DFT results

Calculations on the reaction HfI4 → HfI3* + I* at a full inhibitor layer of bis(dimethylamino)dimethylsilane (bound by SiMe2(NMe2)2 → SiC4H12N* + C2H6N*; 1.3 per nm²) on bare tungsten(110) (10 Pa gas pressure, 1.48 nm² cell) with transition-state theory on rev-vdW-DF2//r²SCAN+rVV10 (remark: not checked against measurements; from a constrained structure, not a true saddle; the inhibitors move aside, over an unknown barrier; the rate leaves out the wait in a deeper state, so may be far too fast; the top may be a constrained point on the way into the layer; with estimated vibrations) yield a log10 of the rate constant of the reaction from the adsorbed state in s⁻¹ (250 °C) of 0.4.